{"compound": "baddeleyite (ZrO2)", "system": "lanthanum substitutional on zirconium, charge +2, spin 3/2, about C1 symmetry, nucleus: Zr with 7 O at 2.01 to 2.35 Å, 6.66 Å from the atom with the most spin", "method": "HSE06", "remark": "a lower, rearranged state exists; the isotropic part is numerically unsure by about 3 MHz; the isotropic part lacks core polarization", "smallest-magnitude principal value of the ⁹¹Zr hyperfine tensor [MHz]": 4.20, "⁹¹Zr principal hyperfine coupling constant of intermediate magnitude [MHz]": 5.25, "⁹¹Zr hyperfine interaction tensor eigenvalue of greatest magnitude [MHz]": 5.76}
{"compound": "ZrHfO4", "space_group": "Pc", "system": "magnesium substitutional on hafnium, polar orthorhombic phase, Hf and Zr in alternate (001) planes, charge -1, spin 1/2, about C1 symmetry, nucleus: Zr with 7 O at 2.01 to 2.28 Å, 2.28 Å from the atom with the most spin", "method": "HSE06", "remark": "the isotropic part is numerically unsure by about 3 MHz; the isotropic part lacks core polarization", "smallest-magnitude principal value of the ⁹¹Zr hyperfine tensor [MHz]": 8.52, "⁹¹Zr principal hyperfine coupling constant of intermediate magnitude [MHz]": 8.70, "⁹¹Zr hyperfine interaction tensor eigenvalue of greatest magnitude [MHz]": 9.27}